Mg2ZnO3 [#139], under uniaxial strain of -1.6% in the [100] direction by PBEsol -> total energy per atom referenced to zero strain 2.203 meV atom⁻¹, uniaxial stress (tension positive) -4.639 GPa
GaAl2As3 [#44], +3% equibiaxial strain in (001), other strain components zero by GFN1-xTB (tight binding) -> total energy per atom referenced to zero strain 15.95 meV atom⁻¹, mean in-plane stress (negative in compression) 3.467 GPa